formula	space group	theory	energy of formation [eV/atom]
TlIrS2	R-3m, no. 166	GGA-PBEsol	-0.38